When Ti2NiSi in P4/mmm is calculated with GGA-PBEsol, the E_form is -0.58 eV per atom.